Calculated properties

- ZrRhBi (space group F-43m): GGA-PBEsol (remark: doubtful) static dielectric constant κ 26
- NaLiRaSnSe4 (space group I-4): r²SCAN static dielectric constant κ 10
- CsZnBiBr6 (space group #149): r²SCAN static dielectric constant κ 11
- ordered Ga0.75Al0.25P0.5As0.5 (space group #42): r²SCAN static dielectric constant κ 12
- ordered H2Mg0.5Cd0.5O2 (space group #1): r²SCAN static dielectric constant κ 7
- CsLiZnS2 (space group C2/c): r²SCAN static dielectric constant κ 9
- ordered Cs0.5Rb0.5CaAs (space group #99): GGA-PBEsol static dielectric constant κ 13
- CsAcTeSe (space group #160), -1% uniaxial strain along [11-20]: GGA-PBEsol static dielectric constant κ 12